Computed values

Task: estimate the ωB97X-D3(BJ) result for gaseous Hf(OMe)4(OMe2)⁺ (doublet, rearranged, cation of: (dimethyl ether)tetramethoxohafnium).
Answer: ZPE 6.757 eV

Task: estimate the ωB97X-D3(BJ) result for gaseous RhCp(vtms)⁻ (doublet, rearranged, anion of: (cyclopentadienyl)(vinyltrimethylsilane)rhodium).
Answer: ZPE 6.447 eV